Calculated properties

Compound	Symmetry	System	Functional	Remark	Germanium-73 quadrupole coupling constant (QCC) [MHz]	net spin within the atom's Voronoi cell [electrons]
rutile GeO₂	P4₂/mnm	vacant Ge site (Va_Ge), charge -1, spin 1/2, about Cs symmetry, nucleus: Ge with 6 O at 1.85 to 1.93 Å, 2.7 Å from the atom with the most spin	PBEsol on HSE06 geometries	the state is in doubt	11.2	-0.001